## D023 Al3Hf
DFT (PBEsol) results
density of states within about 0.2 eV of the Fermi level: 0.289 states/eV per atom

## NiW in P4/mmm, +1.6% biaxial strain in the (001) plane
r2SCAN meta-GGA results
strain normal to the (001) plane: -1.728 %